compound, symmetry, method, computed band-gap energy [eV]
Mn4ZnC2, "Pnma, orthorhombic", r²SCAN, 0.0